Computed values

wurtz-stannite GaCd2AgS4, substitutional Co impurity at the Ga site (CoGa), 1-in-4 replacement; DFT-PBEsol (remark: doubtful: the moment doesn't fit the electron count, so bands are partly filled on this k-mesh); net spin moment of the cell 3.849 μB; largest spin moment on one atom 2.283 μB
La2CrGa6 in Fm-3m, (110) surface, 9.4 Å film; hybrid DFT (HSE06) (remark: not the ground state); magnetic moment 0.4 μB/atom
Ca2Cu4Zn3Al in P-4m2, neutral Cu-on-Zn antisite (4-fold site), 30-atom cell, from the pure elements; vdW-DF-C09 (remark: doubtful: it includes the strain energy of another functional's geometry); formation energy 0.5 eV
TiRhZn in P-3m1; DFT-PBEsol; formation energy -0.6 eV/atom